Simulation summary

a free-standing (111) slab of nonpolar orthorhombic (Pbcn) ZrO$_{2}$ with 3 cation layers (indexed on a 5.0 × 5.6 × 5.2 Å cell, bare) was studied in r2SCAN+rVV10 (remark: not checked against measurements; the Pbcn crystal isn't quite a minimum; the film left that phase as it relaxed, and what it became depends on the search), where its effective coordination number in cation layer 1 (counted from the surface, mean of both faces) equals 5.4 and its effective coordination number in cation layer 2 (counted from the surface, mean of both faces) equals 6.5.

a free-standing (111) film of 5 cation layers cut from monoclinic (P21/c) HfO2 (with 3 HCl taken up on each face per 49 Å² cell) was studied in r2SCAN+rVV10 (remark: not checked against measurements; sensitive to the arrangement of H), where its effective coordination number in cation layer 1 (counted from the face with the higher vacuum level) equals 6.5, its effective coordination number in cation layer 2 (counted from the face with the higher vacuum level) equals 6.7, its effective coordination number in cation layer 3 (counted from the face with the higher vacuum level) equals 6.8, its effective coordination number in cation layer 4 (counted from the face with the higher vacuum level) equals 6.7 and its effective coordination number in cation layer 5 (counted from the face with the higher vacuum level) equals 6.6.

an unsupported (111) nanosheet comprising 5 cationic layers of orthorhombic Pca21-Hf$_{0.5}$Zr$_{0.5}$O$_{2}$ (polar axis c, Hf and Zr in alternate planes, 1×2 cell, with 1 × (O²⁻ added on the positive face and O²⁻ taken off on the negative face) per 91 Å² cell) was studied in r2SCAN+rVV10 (remark: not checked against measurements), where its effective coordination number in cation layer 1 (counted from the polarization's positive face) equals 5.5, its effective coordination number in cation layer 2 (counted from the polarization's positive face) equals 6.5, its effective coordination number in cation layer 3 (counted from the polarization's positive face) equals 6.8, its effective coordination number in cation layer 4 (counted from the polarization's positive face) equals 6.7 and its effective coordination number in cation layer 5 (counted from the polarization's positive face) equals 5.6.